Calculated properties

The (010) surface of Ta2O5 [Cmmm] (6.6 Å film) was studied in PBE+rVV10L, where its IP equals 5.63 eV.

Within DFT (r2SCAN), a sheet of ZrS2 is found to have an IP of 6.64 eV.